Computed values

Crystal; Case; Method; Remark; O-H bond distance [Å]; Shortest O–Al bond [Å]; max. O-Al bond distance [Å]; Length of the O-Zr bond to the adsorbed species [Å]; H···acceptor distance of the hydrogen bond donated to O [Å]
hydroxylated (0001) surface of α-Al2O3 with a bridging OH density of 15.3 nm⁻²; "surface O atom (bonded to H and 2 Al, and to Zr of the adsorbate; donating an H bond to O; 0.1 Å above the adsorbate-free surface's top heavy atom) beside the adsorbed product of the step O-H* + Zr(NEtMe)4 → O-Zr(NEtMe)3* + HNEtMe, adsorbed at an areal density of 0.73/nm²"; r2SCAN+rVV10; the product may have lower forms; 0.97; 1.89; 1.99; 2.40; 1.87